Simulation summary

Compound	Space group	System	Theory	Remark	Result
the aqueous cleavage of the Y-O bond of Y(OH)2(H2O)-OSi(OH)3 (a cluster model of a silicate of Y) by H2O2 (keeping its O-O bond)	-	3 further explicit waters, etchant at 1 mol/L, a path on which the metal first binds the new group	B3LYP-D4/C-PCM	this method missed its lab check; the metal has fewer neighbors than in many solids, so may react far more easily than its film; the metal may hold too few waters; ωB97M-V's barriers on metals are below measured ones; forms with a further bridge, which can be much lower, were left out	free energy rise between the two structures that determine the ωB97M-V barrier (25 °C) 50.3 kJ mol⁻¹
a-InGaZnO (In:Ga:Zn = 3:1:2)	-	In atom (neighbours O at 2.11, 2.11 and 2.14 Å; nearest metal In at 3.16 Å; 1.76 Å from the defect) with the most spin in its sphere at an O vacancy (charge +1; the missing O was bonded to 1 In, 1 Ga and 2 Zn; nearest metals In at 1.8 Å, Zn at 2.2 Å, Zn at 2.6 Å, Ga at 3.0 Å and Ga at 3.6 Å)	LAK on r2SCAN geometries	not checked against measurements; a learned potential made the glass; the isotropic part lacks core polarization; this form is never the stable one in HSE06	a_iso(¹¹⁵In) 4832 MHz; smallest-magnitude eigenvalue of the In-115 hyperfine matrix 4738 MHz; principal hyperfine parameter Aii of ¹¹⁵In (second largest in magnitude) 4741 MHz; largest-magnitude eigenvalue of the In-115 hyperfine matrix 5017 MHz
uncovered (111) face of copper	-	S atom (in OS; bonded to O, and to 2 Cu of the surface) of reacted SOCl2 (split into OS (on Cu) and 2 × Cl (on Cu)), adsorption density 1.14 nm⁻²	PBEsol ΔSCF on r2SCAN+rVV10 geometries	not checked against measurements; other products may be lower	S 2p3/2 XPS chemical shift with respect to S bound to O and 2 Cl in gas-phase SOCl2, aligned to the vacuum level by adding the adsorbate-free surface's work function -6.85 eV
cubic magnesium monoxide (MgO)	Fm-3m, no. 225	B interstitial (B_i), q = +3, defect density 1×10²⁰ cm⁻³, without phonon-carrier scattering	HSE06 (partly with r2SCAN force constants) + T-matrix and Boltzmann transport	the same calculation in r2SCAN missed its lab check on dopants that give free carriers; the defect's scattering is probably a little low	suppression of the phonon thermal conductivity at 300 K 34 %; additional thermal resistivity at 300 K 9.4 m K/kW
amorphous ternary oxide containing indium and gallium in a mole ratio of 1 to 1	-	O atom (bonded to 3 Ga; 3.64 Å from the defect) at interstitial H (charge -1; as a hydroxyl; nearest metals Ga at 2.4 Å, Ga at 2.4 Å, Ga at 2.6 Å, In at 2.9 Å and In at 3.1 Å)	HSE06 on r2SCAN geometries	such values missed their lab check; a learned potential made the glass; it may ionize in a larger cell; metals trap two of the electrons, and in HSE06 such forms are almost never as stable as charge +1; includes a lasting rearrangement of the glass	¹⁷O C_Q 6.15 MHz
uncovered (110) face of molybdenum	-	O atom (bonded to 3 Mo of the surface) of reacted MeSO3H (split into CH3OS (on Mo), O (on Mo) and OH (on Mo)), adsorption density 0.89 nm⁻²	RPBE ΔSCF on r2SCAN+rVV10 geometries	its lab check passed, but had no case like this; other products may be lower	O 1s BE (vs. EF, one-point calibration to experiment) 530.21 eV
gaseous ZrCl2(OEt)⁻	-	singlet, anion of: dichloro(ethoxo)zirconium	ωB97X-D3(BJ)	-	Hirshfeld atomic charge of Zr 0.03 e; partial charge per Cl atom (Hirshfeld) -0.35 e; net Hirshfeld charge on the ethoxide ligand -0.31 e
tetragonal (P42/nmc) ZrO2 with Al on 6.25% of the cation sites and compensating vacancies on 1.56% of the O sites	-	clamped to the polar phase's (111) plane at +2% biaxial strain, in its own lowest orientation, one quasi-random Zr30Al2O63 cell	LDA	not checked against measurements; the tetragonal cell is distorted, and is tetragonal only on average	min(apc, bpc, cpc) 5.050 Å; intermediate pseudocubic lattice constant 5.051 Å; largest pseudocubic lattice parameter 5.161 Å
a-InGaZnO (In:Ga:Zn = 1:3:6)	-	O atom (neighbours Ga at 1.76 Å (which has 3 O), In at 2.08 Å (5 O), Zn at 2.11 Å (4 O); 3.23 Å from the defect) at an O vacancy (charge +2; the missing O was bonded to 2 Ga and 2 Zn; nearest metals Zn at 2.4 Å, Ga at 2.4 Å, Zn at 2.5 Å, Ga at 3.0 Å and Zn at 3.1 Å)	r2SCAN with half a core hole	such values missed their lab check; a learned potential made the glass	shift in the O K-edge absorption threshold with respect to the same atom without the defect -0.26 eV; shift in the center of gravity of the O K-edge absorption relative to the same atom without the defect -0.10 eV
zincblende cadmium monosulfide	-	Cl interstitial (Cl_i)	DD-RSH-CAM	-	minimum Cl–S interatomic distance in charge state +1 2.07 Å; minimum Cl–Cd interatomic distance in charge state -1 2.55 Å
one Al atom on free-standing pristine monolayer GaSe	-	where it lands	r2SCAN+rVV10	-	Al Bader charge 0.64 e; m_Hirshfeld(Al) 0.27 Bohr magnetons; N↑ − N↓ 1 Bohr magnetons; distance of closest approach between Al and Se atoms 2.81 Å
polar orthorhombic (Pca21) ZrO2 with In on 12.5% of the cation sites and Nb on 12.5% of the cation sites	-	stress-free, one quasi-random Zr24In4Nb4O64 cell, uniform polarization reversal with oxygen crossing the cation planes, through Pbcm	HSE06 on r2SCAN+rVV10 geometries	not checked against measurements	transition-state energy for polarization switching, relative to the initial polar state 149.0 meV per formula unit
surface decomposition of SiFN(CH3)2* to SiN(CH3)2* + F* on the Si termination of TiSi2(111) in the C54 phase	-	-	harmonic transition-state theory on r2SCAN+rVV10//rev-vdW-DF2	the same calculation in rev-vdW-DF2 missed its lab check on barriers	log10 of the forward rate constant in s⁻¹ at 200 °C 4.6; log10 of the forward rate constant in s⁻¹ at 300 °C 6.3; log10 of the forward rate constant in s⁻¹ at 400 °C 7.4; log10 of the reverse rate coefficient in s⁻¹ per surface site at 300 °C, for unit coverages of the reacting species 9.4
amorphous ternary oxide containing indium and gallium in a mole ratio of 3 to 1	-	O atom (bonded to 4 In; 3.94 Å from the defect) at an O vacancy (charge 0; the missing O was bonded to 1 In and 2 Ga; nearest metals Ga at 1.5 Å, In at 1.9 Å, Ga at 2.4 Å, Ga at 2.7 Å and Ga at 3.5 Å)	r2SCAN	such values missed their lab check; a learned potential made the glass	¹⁷O C_Q 3.43 MHz; quadrupolar asymmetry 0.50
gaseous Ru(CNMe)⁺	-	quartet, cation of: (methyl isocyanide)ruthenium	PBE0-D3(BJ)//ωB97X-D3(BJ)	the doublet is spin-contaminated, so the true gap may differ much	ΔEel(quartet → doublet) 0.50 eV
the gas-phase reaction AlH2Cl → AlH2 + Cl	-	-	optB88-vdW//PBE0-D3(BJ)	not checked against measurements	reaction enthalpy ΔrH at T = 298 K 483.5 kJ mol⁻¹
anatase TiO2 with 1 Zn for Ti and 1 interstitial Zn in 8 formula units	-	lowest arrangement found, stress-free, space group P1, the ideal anatase cell's axes a ≤ b, single domain at 0 K and fixed strain	LDA	the same calculation in r2SCAN+rVV10 missed its lab check; the cell is polar, so this may be a frozen ferroelectric's response	orientationally averaged static dielectric constant 43.2; static dielectric constant along a 49.4; total (electronic + ionic) dielectric constant along b 49.8; zero-frequency relative permittivity for E ∥ c 30.5
oxidative addition Mo(CO)5(g) + H2O(g) → MoH(OH)(CO)5(g)	-	-	transition-state theory with Eckart tunneling on r2SCAN-D4//ωB97X-D3(BJ)	the same calculation in ωB97M-V missed its lab check on rates; may be far slower at low pressure	log10 k at 100 °C (high-pressure limit, k in cm³ molecule⁻¹ s⁻¹) -26.1; log10 k at 200 °C (high-pressure limit, k in cm³ molecule⁻¹ s⁻¹) -23.3; log10 k at 300 °C (high-pressure limit, k in cm³ molecule⁻¹ s⁻¹) -21.4; log10 k at 400 °C (high-pressure limit, k in cm³ molecule⁻¹ s⁻¹) -20.0
Ru(CH2CHCHCH2)(PhEt) adsorbed on Ru(10-15)	-	PhEt: ethylbenzene	optB88-vdW//rev-vdW-DF2	the same calculation in rev-vdW-DF2 missed its lab check on binding energies	Gibbs adsorption energy within the harmonic approximation at 200 °C and 10 Pa -3.21 eV; Gibbs adsorption energy within the harmonic approximation at 300 °C and 10 Pa -2.94 eV; Gibbs adsorption energy within the harmonic approximation at 400 °C and 10 Pa -2.67 eV
the reaction NbCl5(g) + 13/4 SiH2Cl2(g) → NbSi2(s) + 5/4 SiCl4(g) + 13/2 HCl(g)	-	-	r2SCAN+rVV10//rev-vdW-DF2	this method missed its lab check, putting depositions too far uphill	ΔEel for the reaction 2.95 eV; ΔrG at 200 °C, pi = 1 bar for every gas 1.02 eV; ΔrG at 300 °C, pi = 1 bar for every gas 0.64 eV; ΔrG at 400 °C, pi = 1 bar for every gas 0.26 eV
4H-carborundum	P6_3mc, no. 186	defect pair of a B-on-C substitution and a B-on-C substitution (B_C–B_C), 4H polytype, charge -1, spin 1/2, on the quasi-cubic site of C and the quasi-cubic site of C, about Cs symmetry	DD-PBE0 on HSE06 geometries	-	net spin magnetization summed over all B sites 0.45 electrons; net spin magnetization summed over all C sites 0.28 electrons; net spin magnetization summed over all Si sites 0.27 electrons
Pd on Re(0001) in pseudomorphic registry	-	2 ML	r2SCAN+rVV10	-	work function Φ 5.35 eV; minimum first-layer–substrate Re distance 2.69 Å; first-layer Bader charge per atom -0.12 e; top-layer spin magnetic moment per atom (Hirshfeld, absolute value) 0.00 Bohr magnetons; Ed − EF of the surface layer -1.82 eV
Al,F-codoped polar orthorhombic ZrO2 (Pca2₁) with Al on 3.12% of cation sites and F on 1.56% of anion sites	-	σ = 0, Zr31AlO63F SQS (one configuration), monodomain, direction 1 = longest axis, direction 3 = +P defined from the fluorite structure	LDA	not checked against measurements	33 component of the piezoelectric strain tensor d -3.2 pm/V; 31 component of the piezoelectric strain tensor d -1.4 pm/V; 32 component of the piezoelectric strain tensor d -2.9 pm/V; 15 component of the piezoelectric strain tensor d -2.6 pm/V; 24 component of the piezoelectric strain tensor d 9.1 pm/V; substrate-clamped piezoelectric response d33,f along c -4.74 pm/V
aqueous [Cu(C10H12N2O8)(H2O)]³⁻	-	distorted trigonal bipyramidal, singlet, ligand bound by 2 amine N and 2 carboxyl O; ligand, in any protonation state: ethylenediaminetetraacetate	B3LYP-D4/C-PCM with no outer waters	-	highest harmonic frequency 3279 1/cm
gas-phase dissociative electron attachment e⁻ + phenol → C6H5O⁻ (SMILES Oc1[c]cccc1) + H	-	-	r2SCAN-D4//ωB97X-D3(BJ)	not checked against measurements	thermochemical threshold at 0 K 3.11 eV
bimolecular gas-phase exchange SiH2I2 + Al(C2H5)3 → SiHI2CH2CH3 + AlH(C2H5)2	-	-	ωB97X-D3(BJ)	-	interatomic distance R(Si-C) of the newly created bond in the first product 1.86 Å; BO_Mayer(Si–C) of the new bond in product 1 1.11; Hirshfeld charge of Si in the first product 0.27 e; new Al–H bond length in the second product 1.60 Å; Mayer bond order between the newly bonded Al and H atoms in the second product 0.95; Hirshfeld partial charge q(Al) in the second product 0.54 e
beta-trisilicon tetranitride	P6_3/m, no. 176	Ir-on-Si substitution (Ir_Si), total magnetization (μB): 1 for q = -2, 0 for q = -3, metastable minimum for q = -2	HSE06	the spin is unsure	configuration-coordinate difference ΔQ between the q = -2 and q = -3 equilibrium geometries 5.10 amu^½ Å; max. atomic displacement, -2/-3 0.76 Å
InGaZnO4 in a low-density amorphous state at 4.75 g/cm³	-	O atom (bonded to 2 Ga and 1 Zn; 3.60 Å from the defect) at interstitial H (charge -1; as a hydroxyl; nearest metals Ga at 2.4 Å, Zn at 2.6 Å, In at 2.8 Å, Zn at 3.3 Å and Zn at 3.4 Å)	LAK on r2SCAN geometries	such values missed their lab check; a learned potential made the glass; metals trap two of the electrons, and in HSE06 such forms are almost never as stable as charge +1; includes a lasting rearrangement of the glass; the sign means little, as η is near 1	¹⁷O C_Q 4.11 MHz
missing gallium atom with added H near the interface of amorphous Al2O3 on amorphous InGaZnO4	-	in the amorphous InGaZnO4, 2.2 Å away from interface 1	r2SCAN	one site in one model; includes a wider rearrangement of the stack; the passivant doesn't stay bonded at the defect; not checked against measurements	E_bind of H (isolated-atom reference, positive = stable against loss of the atom), same charge 0 with and without the atom 4.65 eV
m-HfO2(001) between two TaN(001) contacts	-	N atom (bonded to 6 Ta at 2.18 to 2.45 Å; 4.2 Å into the electrode from the electrode's outer plane) in a stack	r2SCAN	one small model of the interface; the stack has a lower, rebuilt form	q_Bader(N) in the ground state -1.80 e
SiBCN (amorphous, 8 at% H, model formula Si28B24N54C8H10)	-	reaction Si-C + H2O → Si-OH + H-C of one molecule with one Si-C bond, product configuration for a single 1.93 Å bond chosen for a low saddle-point energy, initial neighbours 3 N and 1 C for the attacked Si, 2 B and 2 Si for the leaving C, angles to the bond at the latter 95°, 112° and 129°	r2SCAN+rVV10	the glass is a bond-switching model	Bader charge on the attacked Si atom 3.10 e; Bader charge q(C) of the leaving atom -1.96 e; Bader charge on the O atom of the molecule -1.51 e; q_Bader(transferred H) 0.00 e
gaseous AlCl(SH)	-	name: chloro(sulfanyl)aluminium	PBE0-D3(BJ)//ωB97X-D3(BJ)	not checked against measurements	vertical ionisation energy (VIE) 8.43 eV; adiabatic ionisation potential (AIP) 7.58 eV; electron affinity (vertical) 1.56 eV; electron affinity (adiabatic) 2.03 eV; vertical detachment energy of the anion 2.43 eV